Within r²SCAN+rVV10, Lu3As2Te (P-3m1) is found to have a crystal density of 9.25 g/cm3, an energy relative to the most stable decomposition products of -1 meV per atom, an atomisation energy per atom of 5.38 eV per atom and a DOS at the Fermi level of 0.21 per eV per atom.

Li3Lu(BO3)2 (P-3) was studied in DFT-r2SCAN, where its crystal density equals 4.34 g/cm3, its energy relative to the most stable decomposition products equals 29 meV per atom and its atomisation energy per atom equals 5.98 eV per atom.

Within r²SCAN+rVV10, LaAsTe (Pnma) is found to have a crystal density of 6.64 g/cm3, an energy relative to the most stable decomposition products of -58 meV per atom and an atomisation energy per atom of 4.79 eV per atom.

Within r²SCAN+rVV10, Sc2MoO6 (C2) is found to have a crystal density of 4.11 g/cm3 and an atomisation energy per atom of 6.52 eV per atom.

Within DFT-r2SCAN, Rb2LiAlF6 (Pmm2) is found to have a crystal density of 3.86 g/cm3 and an atomisation energy per atom of 4.64 eV per atom.

LiH (P63/mmc) was studied in r²SCAN+D4, where its crystal density equals 0.72 g/cm3 and its energy relative to the most stable decomposition products equals 27 meV per atom. In the lab, LiH (Fm-3m) shows a density of 0.78 g/cm³ (288 to 293 K).

TaVH4 (I41/amd) was studied in DFT-r2SCAN, where its crystal density equals 9.21 g/cm3, its energy relative to the most stable decomposition products equals 20 meV per atom, its atomisation energy per atom equals 3.86 eV per atom and its DOS at the Fermi level equals 0.30 per eV per atom.

ordered Zr0.5Ti0.5O2 (P2/c) was studied in DFT-r2SCAN, where its crystal density equals 5.30 g/cm3, its energy relative to the most stable decomposition products equals 5 meV per atom and its atomisation energy per atom equals 7.15 eV per atom. Experiment gives Zr0.5Ti0.5O2 (orthorhombic, Pbcn) a density of 5.06 g/cm³.

Within rev-vdW-DF2, In4TaMoS4 (P-6m2) is found to have a crystal density of 6.56 g/cm3, an energy relative to the most stable decomposition products of 41 meV per atom and a DOS at the Fermi level of 0.47 per eV per atom.

Li2Mg2In (R3m) (without spin polarization) was studied in DFT-r2SCAN, where its crystal density equals 2.99 g/cm3 and its DOS at the Fermi level equals 0.251 per eV per atom.

Within DFT-r2SCAN, VSbO5 (Cmcm) is found to have a crystal density of 3.72 g/cm3, an energy relative to the most stable decomposition products of 21 meV per atom and an atomisation energy per atom of 5.02 eV per atom.

Within DFT-r2SCAN, CuPSe (Cmc21) is found to have a crystal density of 4.98 g/cm3 and an atomisation energy per atom of 3.44 eV per atom.

KTl4 (I4/mmm) was studied in DFT-r2SCAN, where its crystal density equals 8.18 g/cm3, its energy relative to the most stable decomposition products equals 20 meV per atom, its atomisation energy per atom equals 1.93 eV per atom and its DOS at the Fermi level equals 0.40 per eV per atom.

Pt3Ga5Si (P3m1) was studied in DFT-r2SCAN, where its crystal density equals 10.37 g/cm3, its energy relative to the most stable decomposition products equals 7 meV per atom, its atomisation energy per atom equals 4.59 eV per atom and its DOS at the Fermi level equals 0.34 per eV per atom.

Within DFT-r2SCAN, Mg2VN3 (Cmc21) is found to have a crystal density of 3.27 g/cm3, an energy relative to the most stable decomposition products of -120 meV per atom and an atomisation energy per atom of 4.90 eV per atom.

Sn4O(PO4)2 (I41/a) was studied in r²SCAN+rVV10, where its crystal density equals 3.94 g/cm3 and its atomisation energy per atom equals 4.95 eV per atom.

Within DFT-PBEsol, LiCu4Al (F-43m) is found to have a crystal density of 6.19 g/cm3 and a DOS at the Fermi level of 0.43 per eV per atom.

Within r²SCAN+rVV10, LiAcTi2O6 (Pmm2) is found to have a crystal density of 5.87 g/cm3, an energy relative to the most stable decomposition products of 39 meV per atom and an atomisation energy per atom of 6.62 eV per atom.

ScNbO4 (I41/amd) was studied in DFT-r2SCAN, where its crystal density equals 4.30 g/cm3, its energy relative to the most stable decomposition products equals 179 meV per atom and its atomisation energy per atom equals 6.82 eV per atom.

KHTeO3 (P21) was studied in DFT-r2SCAN, where its crystal density equals 3.58 g/cm3, its energy relative to the most stable decomposition products equals 43 meV per atom and its atomisation energy per atom equals 3.66 eV per atom.

Pb2SnF6 (P-1) was studied in r²SCAN+rVV10, where its crystal density equals 7.39 g/cm3 and its atomisation energy per atom equals 4.17 eV per atom.

Within DFT-PBEsol, AuSb7Te2 (R-3m) is found to have a crystal density of 7.79 g/cm3 and a DOS at the Fermi level of 0.53 per eV per atom.

GeH2 (Pnma) was studied in r²SCAN+rVV10, where its crystal density equals 3.06 g/cm3, its energy relative to the most stable decomposition products equals 115 meV per atom and its atomisation energy per atom equals 2.80 eV per atom.

Within DFT-r2SCAN, CsN3 (C2/m) is found to have a crystal density of 3.43 g/cm3 and an atomisation energy per atom of 3.93 eV per atom. When CsN3 (I4/mcm) is measured, the density is 3.5 g/cm³ (approximate).